NSnY2 in P63/mmc, (10-10) slab, film 15.1 angstroms in thickness by r2SCAN+SOC (remark: doubtful: it includes the strain energy of another functional's geometry) -> surface energy γ 1.50 J/m2
Fe8N, film, in (101) orientation,, approximately 8 Å thick, with Al on the outermost Fe sites by r²SCAN -> DOS near EF (about ±0.2 eV) 0.560 states/eV per atom, degree of spin polarisation around EF -53.74 %, largest local spin magnetic moment μ_spin 2.969 μ_B